Calculated properties

the iridium cobalt silicide IrCoSi2 (space group Pmc21) was studied in DFT-r2SCAN, where its near-Fermi-level density of states (DOS, window half-width ≈ 0.2 eV) equals 0.237 states/eV per atom.
Within DFT-PBEsol, intermetallic FeRhPtAl (space group Pmmm) (at 4.5 GPa) is found to have a near-Fermi-level density of states (DOS, window half-width ≈ 0.2 eV) of 0.822 states/eV per atom, a mean carrier speed at the Fermi energy of 2.875 10⁵ m/s, a spin polarization near the Fermi level of -67.23 % and a largest single-site spin moment (m_max) of 2.958 μB.
the sodium antimonide NaSb (space group Fm-3m) was studied in DFT-r2SCAN, where its near-Fermi-level density of states (DOS, window half-width ≈ 0.2 eV) equals 1.095 states/eV per atom, its mean carrier speed at the Fermi energy equals 5.123 10⁵ m/s and its relative total energy (P21/c phase taken as zero) equals 655.0 meV atom⁻¹.
Within PBE+D3(BJ), ordered NbS1.5Se0.5 (space group P3m1) is found to have a near-Fermi-level density of states (DOS, window half-width ≈ 0.2 eV) of 0.882 states/eV per atom, a polycrystalline shear modulus in the Voigt-Reuss-Hill approximation of 18.48 GPa, a Young's modulus (Voigt–Reuss–Hill average) of 49.86 GPa, a second-order elastic constant C11 of 171.1 GPa, a second-order elastic constant C12 of 60.00 GPa and a second-order elastic constant C13 of 13.29 GPa.